{"formula": "orthorhombic indium arsenide", "sg": "Pbam, orthorhombic", "xc": "r²SCAN+rVV10", "calculated smallest valence-to-conduction band separation at the same k-point [eV]": 0.22, "expt.": "InAs (zincblende, F-43m): band gap = 0.35 eV (300 K)"}
{"formula": "Ca2Ga2TeO8", "sg": "C2/m", "case": "temperature: 300", "xc": "HSE06", "κL,c (300 K, BTE, HSE06) [W m-1 K-1]": 4.80}